{"formula": "Ba3PN", "sg": "P63/mmc", "xc": "r2SCAN+rVV10", "dNN(Ba–N) [Å]": 2.63, "dNN(Ba–P) [Å]": 3.59}
{"formula": "orthorhombic Sc₂Se₄Sr", "sg": "#63", "xc": "r2SCAN+rVV10", "elastic tensor component C11 [GPa]": 125, "elastic tensor component C12 [GPa]": 41.4, "elastic tensor component C13 [GPa]": 37.2, "elastic tensor component C22 [GPa]": 99.7, "elastic tensor component C23 [GPa]": 50.1, "elastic tensor component C33 [GPa]": 104}
{"formula": "AgAlBr3Cl", "sg": "P1", "xc": "r2SCAN+rVV10", "average volume per atom [A^3/atom]": 29.9}
{"formula": "cubic Ag₇Ga", "sg": "#225", "xc": "DFT-r2SCAN", "elastic tensor component C11 [GPa]": 124, "elastic tensor component C12 [GPa]": 93.1, "elastic tensor component C44 [GPa]": 45.0}